First-principles data

At the PBE0-D3(BJ)/SMD//B3LYP-D4 level, OH⁻-induced Ge-H bond rupture in the Ge(GeH3)3-H germanium cluster, with N(CH3)4⁺, in water (extra explicit H2O: 3, etchant: 1 mol/L, preassociated, pathway: direct, no adduct) (remark: this method missed its lab check) shows a G(reactant complex) − G(separated reactants) at 25 °C of 21.0 kJ mol⁻¹, a free energy at 25 °C of the bond-cleaved intermediate with a new group on the centre, relative to the isolated reactants of 108.7 kJ mol⁻¹, a Gibbs energy ΔG of transition state 2 (transfer of hydrogen) relative to the infinitely separated reactants at 25 °C of 107.4 kJ mol⁻¹ and a free energy of the product complex with respect to the isolated reactants at 25 °C of 17.6 kJ mol⁻¹.